Calculated properties

## hexagonal Hf<sub>3</sub>GaC<sub>2</sub> (P6<sub>3</sub>/mmc, hexagonal)
DFT-r2SCAN results
DOS at E<sub>F</sub> with SOC: 0.20 per eV per atom

## hexagonal TaS<sub>2</sub> (P6<sub>3</sub>/mmc, hexagonal)
r²SCAN+rVV10 results
DOS at E<sub>F</sub> with SOC: 0.63 per eV per atom
cohesive energy with SOC: 5.85 eV per atom
experiment: TaS2 (phase not stated): cohesive energy = 5.87 eV per atom

## tetragonal Ta<sub>2</sub>Co (I4/mcm, tetragonal)
DFT-r2SCAN results
DOS at E<sub>F</sub> with SOC: 0.83 per eV per atom
cohesive energy with SOC: 6.75 eV per atom

## NpRh3 (Pm-3m)
DFT-r2SCAN results
DOS at E<sub>F</sub> with SOC: 1.27 per eV per atom